Calculated properties

Q: What does hybrid DFT (HSE06) give for ScInAl2N4 in Cmmm?
A: The formation energy from the elements is -0.91 eV atom⁻¹.

Q: What does DFT (r2SCAN) give for Sc2MnAlO6 in R3, rhombohedral?
A: The formation energy from the elements is -3.23 eV atom⁻¹.

Task: estimate the DFT-PBEsol result for Mg4Co in Ibam, orthorhombic.
Answer: formation energy from the elements 0.08 eV atom⁻¹

Task: estimate the SOGGA result for NbRuCoAl9 in R3, rhombohedral (remark: doubtful: it includes the strain energy of another functional's geometry).
Answer: formation energy from the elements -0.26 eV atom⁻¹

Q: What does MS-B86bl give for Pb2CdSnTe4 in I4/mmm, tetragonal (remark: doubtful: it includes the strain energy of another functional's geometry)?
A: The formation energy from the elements is -0.31 eV atom⁻¹.

Q: What does r2SCAN+D3(BJ) give for HfTaS3Se in Cm, monoclinic?
A: The formation energy from the elements is -1.45 eV atom⁻¹.

Q: What does r2SCAN+rVV10 give for Mn2Fe3AlS8 in R-3m, rhombohedral?
A: The formation energy from the elements is -0.88 eV atom⁻¹.

Task: estimate the MACE-MPA-0 (machine-learned potential) result for Hg6SSeTe4 in P3m1, trigonal.
Answer: formation energy from the elements -0.16 eV atom⁻¹

Q: What does DFT (r2SCAN) give for GaB4AsSb4 in Cm, monoclinic?
A: The formation energy from the elements is 0.26 eV atom⁻¹.

Task: estimate the hybrid DFT (HSE06) result for MgCu2TiS4 in I-4, tetragonal.
Answer: formation energy from the elements -1.03 eV atom⁻¹

Task: estimate the PET-OMat-S (machine-learned potential) result for ScMnRh2 in P4/mmm, tetragonal.
Answer: formation energy from the elements -0.63 eV atom⁻¹

Q: What does DFT (r2SCAN) give for In7As5Sb2 in R3m?
A: The formation energy from the elements is -0.33 eV atom⁻¹.

Task: estimate the DFT-PBEsol result for LaSm5IrSe2 in Amm2, orthorhombic.
Answer: formation energy from the elements -1.00 eV atom⁻¹

Q: What does PET-OMat-S (machine-learned potential) give for VPt4Ge3 in I4/mmm?
A: The formation energy from the elements is -0.21 eV atom⁻¹.

Q: What does rVV10 give for CS2 in R-3c, rhombohedral?
A: The formation energy from the elements is 0.14 eV atom⁻¹.

Task: estimate the rMS-RPBEl result for Cu6MgGe in P4/mmm, tetragonal (remark: doubtful: it includes the strain energy of another functional's geometry).
Answer: formation energy from the elements -0.05 eV atom⁻¹

Task: estimate the r2SCAN+D3(BJ) result for MoW2S8 in P-3m1, trigonal (remark: doubtful: it relaxed to a cell whose proportions differ from the given one's by over 8%).
Answer: formation energy from the elements -0.35 eV atom⁻¹

Q: What does DFT-PBEsol give for Co5Ni3Ag2 in Amm2, orthorhombic?
A: The formation energy from the elements is 0.26 eV atom⁻¹.

Task: estimate the WC result for AuPdSn4 in I-4m2, tetragonal (remark: doubtful: it includes the strain energy of another functional's geometry).
Answer: formation energy from the elements -0.15 eV atom⁻¹

Q: What does PET-MAD-S 1.6 (machine-learned potential) give for Ta8Pt in I4/mmm?
A: The formation energy from the elements is -0.18 eV atom⁻¹.

Q: What does rev-vdW-DF2 give for ScSF in Pmmn, orthorhombic?
A: The formation energy from the elements is -2.88 eV atom⁻¹.

Q: What does DFT-PBEsol give for Sr4Cu4AsPBi2 in P-6m2, hexagonal?
A: The formation energy from the elements is -0.63 eV atom⁻¹.

Q: What does MS-PBEl give for InAl2B2As5 in P1, triclinic (P1 ordering, 50% unlike pairs) (remark: doubtful: it includes the strain energy of another functional's geometry)?
A: The formation energy from the elements is -0.11 eV atom⁻¹.

Task: estimate the rev-vdW-DF2 result for B5H9 in I4mm, tetragonal.
Answer: formation energy from the elements -0.01 eV atom⁻¹